Calculated properties

[rev-vdW-DF2] reaction HCOOH* + O* → HCOO* + OH* on the Ru(10-11) surface (remark: not checked against measurements): reaction energy (each species adsorbed separately) = -0.45 eV